transition-state theory on optB88-vdW//r2SCAN+rVV10 predicts that the reaction O-H* + HfCp2Me2 → O-Hf(C5H5)2Me* + CH4 (HfCp2Me2 = bis(cyclopentadienyl)dimethylhafnium) on OH- and NH-terminated β-Si₃N₄(0001) (6.0 OH/nm², 6.0 NH/nm²) (at a gas pressure of 10 Pa, in a 1.50 nm² simulation cell) (remark: r2SCAN+rVV10 missed its lab check on sticking probabilities; the slab has a lower form) has a log10 of the net rate per site in s⁻¹, ignoring competing reactions (150 °C) of 3.0, a log10 of the net rate per site in s⁻¹, ignoring competing reactions (250 °C) of 2.1, a log10 of the net rate per site in s⁻¹, ignoring competing reactions (350 °C) of 1.5 and a log10 of the net rate per site in s⁻¹, ignoring competing reactions (450 °C) of 1.1. transition-state theory on optB88-vdW//r2SCAN+rVV10 gives the reaction Zr(NMe2)4 → Zr(NMe2)3* + NMe2* (Zr(NMe2)4 = tetrakis(dimethylamido)zirconium) at a full inhibitor layer of bis(dimethylamino)dimethylsilane (bound by SiMe2(NMe2)2 → SiC4H12N* + C2H6N*; 1.3 per nm²) on bare W(110) slab (at a gas pressure of 10 Pa, in a 1.48 nm² simulation cell) (remark: not checked against measurements; a product has no bond to the surface, and might desorb; includes a rearrangement of the surface; the inhibitors move aside, over an unknown barrier; with estimated vibrations) a log10 of the net rate per site in s⁻¹, ignoring competing reactions (150 °C) of -19.4, a log10 of the net rate per site in s⁻¹, ignoring competing reactions (250 °C) of -17.0 and a log10 of the net rate per site in s⁻¹, ignoring competing reactions (350 °C) of -15.3. transition-state theory on optB88-vdW//r2SCAN+rVV10 gives the reaction Ru(dmbd)(CO)3 → Ru(dmbd)(CO)3* (between the inhibitors; Ru(dmbd)(CO)3 = tricarbonyl(2,3-dimethylbutadiene)ruthenium) at a full inhibitor layer of (dimethylamino)trimethylsilane (bound by SiMe3(NMe2) → SiC5H14N* + ½ H2; 1.9 per nm²) on bare Ru(0001) slab (at a gas pressure of 10 Pa, in a 1.57 nm² simulation cell) (remark: not checked against measurements; from a constrained structure, not a true saddle; the inhibitors move aside, over an unknown barrier; the top may be a constrained point on the way into the layer; with estimated vibrations) a log10 of the net rate per site in s⁻¹, ignoring competing reactions (150 °C) of -8.9, a log10 of the net rate per site in s⁻¹, ignoring competing reactions (250 °C) of -7.7 and a log10 of the net rate per site in s⁻¹, ignoring competing reactions (350 °C) of -6.8. transition-state theory on r2SCAN+rVV10 gives the reaction H2 → H* + H* (with one H going to the surface's O) on Mo(110), with half a layer of O in threefold hollows (2×1) (1.12 nm² cell, gas at 10 Pa) (remark: this method missed its lab check on barriers; the product can fall back, so it assumes a further step that takes 1 s; with estimated vibrations) a log10 of the net rate per site in s⁻¹, ignoring competing reactions (150 °C) of -7.3, a log10 of the net rate per site in s⁻¹, ignoring competing reactions (250 °C) of -7.9, a log10 of the net rate per site in s⁻¹, ignoring competing reactions (350 °C) of -8.4 and a log10 of the net rate per site in s⁻¹, ignoring competing reactions (450 °C) of -8.7. transition-state theory on r2SCAN+rVV10 gives the reaction Ta(NMe2)5 → Ta(NMe2)4* + NMe2* (Ta(NMe2)5 = pentakis(dimethylamido)tantalum) at a full inhibitor layer of butanethiol (bound by BuSH → C4H9S* + ½ H2; 6.1 per nm²), less one molecule per cell, on bare Cu(111) slab (at a gas pressure of 10 Pa, in a 1.48 nm² simulation cell) (remark: not checked against measurements; a product has no bond to the surface, and might desorb; a surface atom is drawn up, over an unknown barrier; an unconfirmed saddle; the product can fall back, so it assumes a further step that takes 1 s; with estimated vibrations) a log10 of the net rate per site in s⁻¹, ignoring competing reactions (150 °C) of -40.2, a log10 of the net rate per site in s⁻¹, ignoring competing reactions (250 °C) of -35.4 and a log10 of the net rate per site in s⁻¹, ignoring competing reactions (350 °C) of -32.1. transition-state theory on ωB97M-V//r2SCAN+rVV10 predicts that the reaction O-H* + SiH4 → O-SiH3* + H2 on OH-terminated amorphous SiO₂ (4.1 OH nm⁻²) (at a gas pressure of 10 Pa, in a 1.45 nm² simulation cell) (remark: r2SCAN+rVV10 missed its lab check on sticking probabilities; one patch of a glass that a learned potential made; the slab has a lower form) has a log10 of the net rate per site in s⁻¹, ignoring competing reactions (150 °C) of -15.3, a log10 of the net rate per site in s⁻¹, ignoring competing reactions (250 °C) of -12.2, a log10 of the net rate per site in s⁻¹, ignoring competing reactions (350 °C) of -10.1 and a log10 of the net rate per site in s⁻¹, ignoring competing reactions (450 °C) of -8.5. transition-state theory on rev-vdW-DF2//r2SCAN+rVV10 gives the reaction OctSH → C8H17S* + H* (by S-H scission, with the H going to the surface's N; OctSH = 1-octanethiol) on pristine TiN(100) (at a gas pressure of 10 Pa, in a 1.78 nm² simulation cell) (remark: this method missed its lab check on sticking probabilities; the product can fall back, so it assumes a further step that takes 1 s) a log10 of the net rate per site in s⁻¹, ignoring competing reactions (150 °C) of -1.4, a log10 of the net rate per site in s⁻¹, ignoring competing reactions (250 °C) of -4.1, a log10 of the net rate per site in s⁻¹, ignoring competing reactions (350 °C) of -6.0 and a log10 of the net rate per site in s⁻¹, ignoring competing reactions (450 °C) of -7.4. transition-state theory on rev-vdW-DF2//r2SCAN+rVV10 predicts that the reaction HfI4 → HfI3* + I* on OH-terminated amorphous TiO₂ (4.1 OH nm⁻²) (at a gas pressure of 10 Pa, in a 1.46 nm² simulation cell) (remark: this method missed its lab check on sticking probabilities; one patch of a glass that a learned potential made; other bonds change too; the product can fall back, so it assumes a further step that takes 1 s; with estimated vibrations) has a log10 of the net rate per site in s⁻¹, ignoring competing reactions (150 °C) of -6.0, a log10 of the net rate per site in s⁻¹, ignoring competing reactions (250 °C) of -4.9, a log10 of the net rate per site in s⁻¹, ignoring competing reactions (350 °C) of -5.1 and a log10 of the net rate per site in s⁻¹, ignoring competing reactions (450 °C) of -6.4. transition-state theory on ωB97M-V//r2SCAN+rVV10 predicts that the reaction O-H* + Ru(tmm)(CO)3 → O-Ru(CO)3(tmm·H)* (Ru(tmm)(CO)3 = tricarbonyl(trimethylenemethane)ruthenium) at a full inhibitor layer of aniline (bound by aniline + OH* → C6H6N* + H2O; 3.9 per nm²), less one molecule per cell, on OH-terminated amorphous Ta₂O₅ (4.7 OH nm⁻²) (at a gas pressure of 10 Pa, in a 1.27 nm² simulation cell) (remark: not checked against measurements; one patch of a glass that a learned potential made; the product can fall back, so it assumes a further step that takes 1 s; the slab has a lower form; with estimated vibrations) has a log10 of the net rate per site in s⁻¹, ignoring competing reactions (150 °C) of -8.2, a log10 of the net rate per site in s⁻¹, ignoring competing reactions (250 °C) of -7.5 and a log10 of the net rate per site in s⁻¹, ignoring competing reactions (350 °C) of -8.5. transition-state theory on rev-vdW-DF2//r2SCAN+rVV10 gives the reaction Ru(EtCp)2 → Ru(EtCp)* + EtCp* (Ru(EtCp)2 = bis(ethylcyclopentadienyl)ruthenium) on OH-terminated amorphous InGaZnO₄ (6.9 OH nm⁻²) (at a gas pressure of 10 Pa, in a 1.16 nm² simulation cell) (remark: this method missed its lab check on sticking probabilities; crowded by its periodic images; one patch of a glass that a learned potential made; the product can fall back, so it assumes a further step that takes 1 s; the saddle covers only part of the step; the slab has a lower form; with estimated vibrations) a log10 of the net rate per site in s⁻¹, ignoring competing reactions (150 °C) of -25.0, a log10 of the net rate per site in s⁻¹, ignoring competing reactions (250 °C) of -23.1, a log10 of the net rate per site in s⁻¹, ignoring competing reactions (350 °C) of -21.7 and a log10 of the net rate per site in s⁻¹, ignoring competing reactions (450 °C) of -20.8. transition-state theory on r2SCAN+rVV10 gives the reaction O-H* + Ru(EtCp)2 → O-Ru(EtCp)* + EtCpH (Ru(EtCp)2 = bis(ethylcyclopentadienyl)ruthenium) at a full inhibitor layer of acetylacetone (enol) (bound by Hacac + OH* → C5H7O2* + H2O; 3.0 per nm²) on hydroxylated m-ZrO₂(1̄11) surface (4.5 bridging OH/nm²) (at a gas pressure of 10 Pa, in a 1.33 nm² simulation cell) (remark: not checked against measurements; from a constrained structure, not a true saddle; the final products' energy is unknown; with estimated vibrations) a log10 of the net rate per site in s⁻¹, ignoring competing reactions (150 °C) of -58.5, a log10 of the net rate per site in s⁻¹, ignoring competing reactions (250 °C) of -47.7 and a log10 of the net rate per site in s⁻¹, ignoring competing reactions (350 °C) of -40.3. transition-state theory on rev-vdW-DF2//r2SCAN+rVV10 gives the reaction Hf(NMe2)4 → C8H23HfN4* + H* (by C-H scission; Hf(NMe2)4 = tetrakis(dimethylamido)hafnium) at a full inhibitor layer of (dimethylamino)trimethylsilane (bound by SiMe3(NMe2) → SiC5H14N* + ½ H2; 2.0 per nm²) on bare Co(0001) slab (at a gas pressure of 10 Pa, in a 1.47 nm² simulation cell) (remark: not checked against measurements; an unconfirmed saddle; assumes that the H is carried off; the inhibitors move aside, over an unknown barrier; with estimated vibrations) a log10 of the net rate per site in s⁻¹, ignoring competing reactions (150 °C) of -9.6, a log10 of the net rate per site in s⁻¹, ignoring competing reactions (250 °C) of -8.8 and a log10 of the net rate per site in s⁻¹, ignoring competing reactions (350 °C) of -8.2.